PtK2S2 (Immm) | r2SCAN+rVV10 | magnetization M 0.0 Bohr magnetons per atom
GaGeAs (P4_12_12) | r2SCANh | magnetization M 0.0 Bohr magnetons per atom
PtSi2As2 (P2_1/c) | r2SCAN+rVV10 | magnetization M 0.0 Bohr magnetons per atom
LaCa3Sb3 (P2_13) | HSEsol | magnetization M 0.0 Bohr magnetons per atom
ScBiO3 (Pna2_1) | HSE | magnetization M 0.0 Bohr magnetons per atom
Be4GeTe5 (P3m1) | HSEsol | magnetization M 0.0 Bohr magnetons per atom
AuCs3Si4 (Pmmn) | HSE | magnetization M 0.0 Bohr magnetons per atom
TmScRh2Te2 (I-42d) | r2SCAN+rVV10 (remark: 4f moments left out) | magnetization M 0.0 Bohr magnetons per atom
Ta2FeCoSnSb (R3m) | r2SCAN+rVV10 | magnetization M 0.0 Bohr magnetons per atom
Ga2Te5 (Pnnm) | r2SCAN+rVV10 | magnetization M 0.0 Bohr magnetons per atom
ordered Mg0.5Zn0.5B12C2 (Imm2) | r²SCAN | magnetization M 0.0 Bohr magnetons per atom
V6GeAs (Pm-3) | r²SCAN | magnetization M 0.0 Bohr magnetons per atom
Sr2BC3O5N3 (R3) | HSE | magnetization M 0.0 Bohr magnetons per atom
V4WO9 (P-1) | r2SCAN+U | magnetization M 0.1 Bohr magnetons per atom
Ni3Zn10O16 (C2/m) | r2SCAN+U | magnetization M 0.0 Bohr magnetons per atom
SnSF (P2_13) | r²SCAN | magnetization M 0.0 Bohr magnetons per atom
Zr2C (R-3m) | r²SCAN | magnetization M 0.0 Bohr magnetons per atom
IrTe2 (P-3m1) | optB86b-vdW | magnetization M 0.0 Bohr magnetons per atom
Cd2HgSeS2 (I-4m2) | r2SCAN+rVV10 | magnetization M 0.0 Bohr magnetons per atom
Be4Cu3Rh (Im-3m) | r²SCAN | magnetization M 0.0 Bohr magnetons per atom
Cu15Si4 (I-43d) | r²SCAN | magnetization M 0.0 Bohr magnetons per atom
CuAu2TaTe4 (P-42m) | r2SCAN+rVV10 | magnetization M 0.0 Bohr magnetons per atom
CuNi4Ti4ScGe5 (I-4) | HSE | magnetization M 0.0 Bohr magnetons per atom
In2CdGeP4 (I-42m) | HSE | magnetization M 0.0 Bohr magnetons per atom